Compound & Space group & Case & Method & Remark & Result \\
\hline
Mg3Cd & Pm-3m & +2.4% uniaxial strain along [001] & PBEsol+SOC & - & density of states within about 0.2 eV of the Fermi level 0.417 states/eV per atom; mean Fermi velocity 10.25 10⁵ m/s \\
GaAlNP & No. 25 & -1.5% uniaxial deformation along [100] & DFT-PBEsol & doubtful & density of states within about 0.2 eV of the Fermi level 0.067 states/eV per atom \\